PBEsol (partly with r2SCAN force constants) + T-matrix and Boltzmann transport gives substitutional aluminum in diamond-cubic germanium (charge -1, no free-carrier scattering, 1e20 defects/cm³) (remark: the same calculation in r2SCAN missed its lab check on dopants that give free carriers; the host's gap nearly or wholly closes in this functional) a suppression of the phonon thermal conductivity at room temperature of 15 % and an added lattice thermal resistivity Δ(1/κ$_L$) at room temperature of 3.6 m K/kW.

PBEsol (partly with r2SCAN force constants) + T-matrix and Boltzmann transport predicts that an iron substitutional on silicon in β-silicon nitride (space group P6$_3$/m) (charge -2, 4 unpaired electrons, no free-carrier scattering, 1e20 defects/cm³, averaged over directions) (remark: the same calculation in r2SCAN missed its lab check on dopants that give free carriers; the defect's scattering is probably a little low; leaves out scattering by the defect's spin or reorientation; may not be converged in the phonon mesh; this method makes the pure crystal's conductivity far too high; a defect's relative effect may be much too large; sensitive to a small gap between the defect's levels) has a suppression of the phonon thermal conductivity at room temperature of 64 %.

HSE06 (partly with r2SCAN force constants) + T-matrix and Boltzmann transport predicts that F on P's site in zinc-blende BP (space group F-43m) (neutral, F relaxed off the site, 1e20 defects/cm³) (remark: the same calculation in r2SCAN missed its lab check; from a small supercell, whose images affect the defect strongly) has a suppression of the phonon thermal conductivity at room temperature of 74 % and an added lattice thermal resistivity Δ(1/κ$_L$) at room temperature of 5.2 m K/kW.

r2SCAN + T-matrix and Boltzmann transport predicts that a phosphorus substitutional on gallium in ZB gallium arsenide (charge +2, no free-carrier scattering, 1e20 defects/cm³) (remark: this method missed its lab check on dopants that give free carriers; the defect's scattering is probably a little low) has a suppression of the phonon thermal conductivity at room temperature of 24 % and an added lattice thermal resistivity Δ(1/κ$_L$) at room temperature of 7.4 m K/kW.